DFT results

Crystal & Symmetry & Case & Theory & Remark & Result \\
\hline
Ru(0001), with a quarter layer of O in hcp hollows (2×2) & - & C atom (bonded to 3 H and Pt; C-Pt 2.14 Å) of intact adsorbed Pt(MeCp)Me3, coverage 0.99 per nm² & r2SCAN ΔSCF on r2SCAN+rVV10 geometries & its lab check passed, but had no case like this; partly dissociated, with a bond stretched by over 18% & C 1s BE (vs. E$_{F}$, one-point calibration to experiment) 283.26 eV \\
the aqueous cleavage of the Si-O bond of SiF3-OSi(OH)3 (a cluster model of SiO2) by HF2⁻ & - & no further explicit waters, etchant at 1 mol/L, associative path & r2SCAN-D4/SMD//B3LYP-D4 & this method missed its lab check; with so few waters the separated reactants lie too high, so the etchant seems too reactive & ΔG(separated reactants → reactant complex) at 25 °C -16.3 kJ/mol; Gibbs free energy of the first transition state (Si-F bond formation and H transfer) relative to the separated reactants at 25 °C -6.0 kJ/mol; Gibbs free energy of the first intermediate (adduct) relative to the separated reactants at 25 °C -31.8 kJ/mol; free energy of the Si–F bond-forming/H-transfer transition state TS2 at 25 °C relative to the reactants at infinite separation 17.9 kJ/mol; relative free energy at 25 °C of the adduct formed as the second intermediate, with the sum of the isolated reactants set to zero -50.0 kJ/mol; ΔG‡ for Si-O bond cleavage via TS3 measured from the separated reactants at 25 °C -43.6 kJ/mol \\
CuCl surface with (110) orientation & - & reaction Cu* + en(g) → Cu(en)* (en = ethylenediamine) at a top Cu atom (originally bonded to 3 Cl), 1.60 nm² slab cell & r2SCAN+rVV10 & not checked against measurements; the whole slab distorted, so it may not be the real surface & energy of reaction for ligand uptake -1.76 eV \\
clean anatase TiO$_{2}$ (101) surface & - & reaction AlMe2(OiPr) → AlMe(OiPr)* + Me* (dissociative adsorption), A$_{cell}$ = 1.16 nm² & HSE06-D3(BJ)//r2SCAN+rVV10 & r2SCAN+rVV10 missed its lab check on barriers; a lower path may exist & E(TS) − E(adsorbed reactants) 0.79 eV; transition-state energy relative to the separated reactants -1.94 eV; reverse barrier 1.04 eV \\
Ti-doped polar orthorhombic Hf$_{0.5}$Zr$_{0.5}$O$_{2}$ (Pca2₁) with Ti on 12.5% of cation sites & - & polar-phase (001) in-plane lattice, ε$_{∥}$ = 0%, this phase in its lowest-energy epitaxial orientation, single quasirandom Hf$_{14}$Zr$_{14}$Ti$_{4}$O$_{64}$ supercell & r2SCAN+rVV10 & not checked against measurements & minimum pseudocubic lattice parameter 4.996 Å; b$_{pc}$ (a$_{pc}$ ≤ b$_{pc}$ ≤ c$_{pc}$) 5.037 Å; longest pseudocubic lattice parameter 5.236 Å \\
adsorbate-free β-Si$_{3}$N$_{4}$(0001) & - & N atom (in C6H18N3Si; bonded to 2 C and Si) of reacted SiH(NMe2)3 (split into C6H18N3Si (on N and Si) and H (on N)), at a coverage of 0.67/nm² & PBEsol ΔSCF on r2SCAN+rVV10 geometries & its lab check passed, but had no case like this; the surface is metastable, as it has a lower form; other products may be lower & E$_{B}$(N 1s) (adsorbate-free surface E$_{vac}$ = 0, calibrated to one experimental line) 404.01 eV; N 1s chemical shift referenced to the substrate's own N 1s line 1.20 eV \\
cubic Y$_{2}$O$_{3}$ & Ia$\bar{3}$ & $\mathrm{Hf_{Y}}$-$\mathrm{O_{i}}$, charge 0, spin 1/2, on the Y site with 6 O at a mean 2.28 Å, about C1 symmetry, nucleus: O with 1 Hf at 2.11 Å, 1 O at 2.16 Å and 3 Y at 2.29 to 2.52 Å, part of the defect and with the most spin & r2SCAN on HSE06 geometries & this charge is never the stable one; in a test radical the isotropic part was over 25% off the all-electron value & Fermi contact hyperfine coupling a$_{iso}$ of ¹⁷O -85.2 MHz; electron–nuclear dipolar coupling constant T for ¹⁷O (A∥ = A$_{iso}$ + 2T) -90.0 MHz \\
a-InGaZnO (In:Ga:Zn = 1:4:1) & - & Ga atom (neighbours O at 1.85, 1.89, 1.94 and 2.00 Å; H at 1.63 Å; nearest metal Ga at 3.09 Å; 1.63 Å from the defect) at interstitial H (charge -1; as H on metal; nearest metals Ga at 1.6 Å, Zn at 1.8 Å, Ga at 2.8 Å, Ga at 2.9 Å and Ga at 3.0 Å) & DFT (r2SCAN) & such values missed their lab check; a learned potential made the glass; usually not the lowest form at this charge & ⁷¹Ga quadrupole coupling C_Q (eQV_zz/h) 21.9 MHz; electric-field-gradient (EFG) asymmetry η 0.76 \\